At the DFT (LDA) level, ordered Ga₀.₂Al₀.₈P₀.₆As₀.₄ (R3m) shows a computed band gap of 0.96 eV. According to HSEsol, ordered Ga₀.₄Al₀.₆P₀.₆As₀.₄ (R3m) (-1% biaxial strain in the (0001) plane) has a computed band gap of 1.71 eV. At the DFT-HSE06 level, ordered AlSb₀.₇₅As₀.₂₅ (P-43m) shows a computed band gap of 1.41 eV. At the sX-LDA level, InAl₅As₃Sb₃ (P3m1) (-1.5% biaxial strain in the (11-20) plane, other dimensions held) shows a computed band gap of 0.71 eV. At the DFT-HSE06 level, Li2AgBiCl6 (R3) shows a computed band gap of 4.22 eV. According to vdW-DF3-opt2, ordered AgI₀.₂₅Cl₀.₇₅ (Pm-3m) has a computed band gap of 0.53 eV. At the HSE03 level, AuF₂ (Cmce) shows a computed band gap of 0.00 eV. At the GW (G0W0 from HSE06) level, Ba₂CaZn₃O₃S₃ (R3) shows a computed band gap of 4.33 eV. At the rVV10 level, Mg₂Al₂S₃Te₂ (P-3m1) (-2.4% biaxial strain in the (0001) plane, other dimensions held) shows a computed band gap of 1.79 eV. According to DD-r²SCANH, CuAl₂AsSe₂ (I-4m2) has a computed band gap of 2.04 eV. According to optB86b-vdW, Mg₄CuZn (I422) has a computed band gap of 0.00 eV. At the WC level, hexagonal La₂O₃ (+2.4% shear strain between [0001] and [11-20]) shows a computed band gap of 3.75 eV. Measurements on unstrained La2O3 (P-3m1) find a band gap of 5.4 eV.